Within HSE06, CHf2N3Ti2 (space group No. 47) (in the Hf2Zr2CN3 lattice) is found to have an average DOS within approximately ±0.2 eV of the Fermi level of 0.318 states/eV per atom.
AlNi2Ti (space group No. 123) was studied in optB86b-vdW, where its average DOS within approximately ±0.2 eV of the Fermi level equals 0.905 states/eV per atom and its Fermi velocity averaged over the Fermi surface equals 3.116 10⁵ m/s.
Within PBEsol, CaCo2Si2 (space group No. 139) is found to have an average DOS within approximately ±0.2 eV of the Fermi level of 0.421 states/eV per atom.
Within vdW-DF2, 1T-PtSe2 is found to have an average DOS within approximately ±0.2 eV of the Fermi level of 0.093 states/eV per atom.